DFT results

Crystal	Symmetry	Case	Theory	Remark	Result
trigonal Pt3SnZrSe10	No. 156	at 3 GPa	LDA	-	volume 20.2 Å³/atom
cubic Zn3MgS4	No. 215	-	PBEsol on HSE06 bands + spin-orbit coupling	-	electron mobility at 300 K (mean over directions) 358.1 cm²/(V s); electron mobility at 300 K (in the strained plane, on average) 358.1 cm²/(V s); electron mobility at 300 K (normal to the strained plane) 358.1 cm²/(V s); hole mobility at 300 K (mean over directions) 28.69 cm²/(V s); hole mobility at 300 K (in the strained plane, on average) 28.69 cm²/(V s); hole mobility at 300 K (normal to the strained plane) 28.69 cm²/(V s)
trigonal Al3ZnY2	No. 156	-	HSE06	-	calculated band gap 0.00 eV
hexagonal Sn3Ag2Ca	No. 191	-	r²SCAN	without LO-TO splitting	top optical phonon 166 cm-1